Q: What does PET-OMat-S (machine-learned potential) give for tetragonal gadolinium iron cobalt silicide (Gd4Fe3CoSi4) [#121]?
A: The G_H is 43.13 GPa, the VRH-averaged elastic modulus E is 103.3 GPa, the second-order elastic constant C11 is 188.7 GPa, the second-order elastic constant C12 is 10.26 GPa, the second-order elastic constant C13 is 33.79 GPa and the second-order elastic constant C33 is 52.84 GPa.